DFT results

According to CHGNet 0.3.0 (machine-learned potential), the (11-20) surface of CoPd intermetallic in R-3m (4.0 Å film) has a surface energy per unit area of 1.40 J m⁻².
At the MS2 level, a 2D form of ordered Hf<sub>0.5</sub>Zr<sub>0.5</sub>SnS<sub>4</sub> in Pm (1 layer) shows an ionization energy of 6.91 eV.